Simulation summary

## amorphous Ge<sub>0.2</sub>Te<sub>0.38</sub>Se<sub>0.42</sub>
DFT (r2SCAN) results
remark: a learned potential made the glass
static dielectric constant: 18.0

## amorphous Hf<sub>0.79</sub>Zr<sub>0.11</sub>Lu<sub>0.1</sub>O<sub>1.95</sub>
DFT (r2SCAN) results
remark: a learned potential made the glass
static dielectric constant: 19.1

## amorphous Al26Hf25Zr25Ti24 oxide
DFT (r2SCAN) results
remark: a learned potential made the glass
static dielectric constant: 19.7

## amorphous Sn<sub>0.63</sub>In<sub>0.26</sub>Hf<sub>0.11</sub>O<sub>1.87</sub>
DFT (r2SCAN) results
remark: a learned potential made the glass
static dielectric constant: 15.2

## amorphous Si<sub>0.66</sub>Al<sub>0.22</sub>Ca<sub>0.12</sub>O<sub>1.77</sub>
DFT (r2SCAN) results
remark: a learned potential made the glass
static dielectric constant: 5.41

## amorphous Hf56Ta44 oxide
DFT (r2SCAN) results
remark: a learned potential made the glass
static dielectric constant: 17.8

## amorphous Si<sub>0.5</sub>La<sub>0.34</sub>Ti<sub>0.16</sub>O<sub>1.83</sub>
DFT (r2SCAN) results
remark: a learned potential made the glass
static dielectric constant: 13.4

## amorphous Si<sub>0.53</sub>Ba<sub>0.35</sub>Al<sub>0.12</sub>O<sub>1.59</sub>
DFT (r2SCAN) results
remark: a learned potential made the glass
static dielectric constant: 8.93

## amorphous Ge18As16Sb5Te61
DFT (r2SCAN) results
remark: a learned potential made the glass
static dielectric constant: 23.5

## amorphous As<sub>0.19</sub>Se<sub>0.81</sub>
DFT (r2SCAN) results
remark: a learned potential made the glass
static dielectric constant: 10.6

## amorphous Si oxynitride with 75% N
DFT (r2SCAN) results
remark: a learned potential made the glass
static dielectric constant: 7.36

## amorphous SiBO<sub>x</sub>N<sub>y</sub> (Si:B = 56:44, O:N = 58:42)
DFT (r2SCAN) results
remark: a learned potential made the glass
static dielectric constant: 5.10